r2SCAN meta-GGA run on rhombohedral CrMg₂S₈Sc₃ (space group R-3m, rhombohedral) finished: largest spin moment within a sphere = 2.80 μB
r2SCAN meta-GGA run on hexagonal NiSn₂Ti₆ (space group P-62m, hexagonal) finished: largest spin moment within a sphere = 0.80 μB
r2SCAN+U run on Li5Fe2(CO3)2(PO4)2 (space group P1) finished: largest spin moment within a sphere = 3.99 μB
r2SCAN meta-GGA run on tetragonal FeSb₅Ti₁₀ (space group I422, tetragonal) finished: largest spin moment within a sphere = 2.51 μB
r2SCAN+U run on orthorhombic MnO₈Sb₂V (space group Cmmm, orthorhombic) finished: largest spin moment within a sphere = 3.39 μB
r2SCAN meta-GGA run on CeMnSi2 (space group Cmcm) finished: largest spin moment within a sphere = 3.41 μB [experiment: ordered moment = 2.24 μB (TbFeSi2 type, for Mn, neutron diffraction)]
r2SCAN+U run on monoclinic H₃Mn₂Mo₂NaO₁₀ (space group C2/m, monoclinic) finished: largest spin moment within a sphere = 4.23 μB, best other order less best altermagnet = -2.0 meV per magnetic atom
r2SCAN meta-GGA run on NbVCo (space group Amm2) finished: largest spin moment within a sphere = 1.48 μB, best other order less best altermagnet = -44 meV per magnetic atom